1. a-La-Sr-O (cation ratio La:Sr = 56:44): r2SCAN with HSE06's shift (remark: a learned potential made the glass) calculated Tauc optical gap 4.41 eV, index of refraction at 633 nm 1.965
2. a-Se-Ge-Ga (31 at.% Ge and 11 at.% Ga, balance Se): r2SCAN with HSE06's shift (remark: a learned potential made the glass; this method failed a lab check: Tauc gap, between like materials) calculated Tauc optical gap 1.31 eV
3. a-Se-Te-Ga (35 at.% Te and 8 at.% Ga, balance Se): r2SCAN with HSE06's shift (remark: a learned potential made the glass) index of refraction at 1550 nm 3.886
4. amorphous Si19Ge14Se67: r2SCAN+rVV10 (remark: a learned potential made the glass) mass density (ρ) 3.623 g/cm^3, Young's modulus E 12.9 GPa, average CN 2.66, mean bond distance 2.327 angstrom, formation energy E_f -0.312 eV/atom
5. a-Hf-Al-La-O (cation ratio Hf:Al:La = 37:33:30): r2SCAN with HSE06's shift (remark: a learned potential made the glass) calculated Tauc optical gap 5.70 eV, index of refraction at 633 nm 1.954
6. amorphous Si48As20Se32: r2SCAN+rVV10 (remark: a learned potential made the glass) mass density (ρ) 3.410 g/cm^3, Young's modulus E 39.4 GPa, average CN 3.17, mean bond distance 2.354 angstrom, formation energy E_f -0.123 eV/atom
7. a-(Zr0.42Ti0.31Hf0.27)O2: r2SCAN (remark: a learned potential made the glass) static relative permittivity 22.0
8. amorphous Hf77Al15Mg8 oxide: r2SCAN+rVV10 (remark: a learned potential made the glass) mass density (ρ) 8.468 g/cm^3, Young's modulus E 149 GPa, avg. CN of cations 6.06, mean bond distance 2.069 angstrom, formation energy E_f -3.61 eV/atom